Calculated properties

Q: What does r2SCAN + SOC give for free holes in AgScV2O7 (C2, No. 5)?
A: The max. power factor/τ (T = 300 K) is 6.1 ×10¹⁰ W/(m K² s), the max. power factor/τ (T = 600 K) is 8.2 ×10¹⁰ W/(m K² s) and the max. power factor/τ (T = 900 K) is 7.0 ×10¹⁰ W/(m K² s).

Q: What does r2SCAN give for KIn(SeO3)2 (Pnma, No. 62) (at 300 kelvin)?
A: The lattice thermal conductivity is 1.7 W/(m K), the κ_L (isotopically pure) is 1.7 W/(m K), the κ_ph with boundary scattering for 100 nm grains is 1.4 W/(m K), the phonon thermal diffusivity D_ph is 0.80 mm²/s, the isochoric heat capacity Cv is 2.09 MJ/(m³ K) and the anharmonic phonon linewidth as a percentage of phonon frequency (weighted by heat capacity) is 5.0.